Simulation summary

Compound; Case; Theory; Remark; Molecular adsorption energy (negative if bound) [eV]
clean (0001) surface of ruthenium; "bis(cyclopentadienyl)cobalt adsorbed on a full inhibitor layer of acetic acid (bound by AcOH → C2H3O2* + ½ H2; 7.6 per nm²), cell footprint 1.57 nm²"; rev-vdW-DF2//r2SCAN+rVV10; not checked against measurements; -0.30